Calculated properties

[r2SCAN] RbVMoO6 (Pnma): modulus of elasticity in shear = 21 GPa, Young's modulus (Y) = 55 GPa
[r2SCAN+rVV10] MgBaTe2 (Pnma, #62): modulus of elasticity in shear = 16 GPa, Young's modulus (Y) = 41 GPa
[r2SCAN] ScLu4Gd3H8O8 (P-4, #81): modulus of elasticity in shear = 78 GPa, Young's modulus (Y) = 196 GPa
[r2SCAN] Zr2Sc2Ba4O11 (P4/mmm, #123): modulus of elasticity in shear = 77 GPa, Young's modulus (Y) = 194 GPa